DFT results

- vacancy-ordered double perovskite Cs2HfBr6, (111)-oriented surface, d_slab = 18.7 Å: HSE12s computed band gap 4.63 eV